DFT results

- YPdAuIn (110) (F-43m, cubic), 4.8 Å thin film: GGA-PBEsol workfunction 3.65 eV
- L10 AuCu (P4/mmm, tetragonal), Hg_Au center, 1 out of 16: PET-OMat-S (machine-learned potential) ΔE_sub 0.59 eV